| Compound | Space group | Functional | Remark | Result |
|---|---|---|---|---|
| orthorhombic Hf2Au8Zn | Immm | PBEsol | - | bulk modulus 161 GPa |
| cubic Co7Ni | Fm-3m | RPA@PBEsol | doubtful: it includes the strain energy of another functional's geometry | formation energy 0.02 eV atom⁻¹ |